Calculated properties

When the aqueous cleavage of the Si-Si bond of SiH(SiH3)2-SiH3 (a cluster model of silicon) by OH⁻ (4 further explicit waters, etchant at 1 mol/L, associative path) is calculated with ωB97M-V/SMD//B3LYP-D4 (remark: this method missed its lab check), the Gibbs free energy of the product complex relative to the separated reactants at 25 °C is -62.1 kJ/mol.
We ran PBEsol ΔSCF on HSE06 geometries on an Al atom (bonded to 4 O at 1.82 to 2.09 Å and 1 Zn at 2.77 Å; 1.9 Å from the defect's centre; 0.1 Å into the amorphous InGaZn4O7 from the interface) at an O vacancy (charge 0; 0.1 Å into the amorphous Al2O3 from the interface) in a stack of amorphous Al2O3 on amorphous InGaZn4O7 (remark: atoms' shifts narrowly missed their lab check; one small model of the interface; includes a wider rearrangement of the stack; the frozen core made Al's shifts 12% off in test molecules) and found that its Al 2p CLS vs. the same atom with the defect absent is -0.34 eV, its initial-state part of the defect-induced Al 2p BE shift (same atom, with vs. without the defect) is 0.28 eV and its final-state component of the Al 2p CLS vs. the same atom in the defect-free cell is -0.62 eV.
When a free-standing (110) film of 12 cation layers cut from anatase (I41/amd) TiO2 (with 3 H2O taken up on each face per 25 Å² cell) is calculated with r²SCAN+rVV10 (remark: not checked against measurements; some molecules are loosely bound and turn easily; sensitive to the arrangement of H), the mean Bader charge of H2O bound to no cations (at the face with the lower vacuum level) is 0.01 e, the average cation–H2O bond length for H2O coordinated to 1 cation on the lower-vacuum-level face is 2.12 Å and the mean q_Bader of H2O bound to 1 cation (face with lower E_vac) is 0.02 e.
When a Ga atom (in C2H6Ga; bonded to 2 C, and to Ge of the surface) of the adsorbed product of the step Ge-H* + GaMe3 → Ge-GaMe2* + CH4 on H-terminated Ge(100)-(2×1) (one H per dimer atom) (adsorbed at a surface density of 0.78 × 10¹⁴ per cm²) is calculated with HSE06 ΔSCF on r²SCAN+rVV10 geometries (remark: not checked against measurements; the product may have lower forms), the Ga 2p3/2 binding energy shift relative to Ga bonded to 3 C in gas-phase trimethylgallium is -1.36 eV.